Calculations on the Nb₂SiC (110) surface (space group P4/mmm, tetragonal) (7.3 Å thick film) with PET-OMAD-S (machine-learned potential) yield a surface energy σ of 0.62 J m⁻².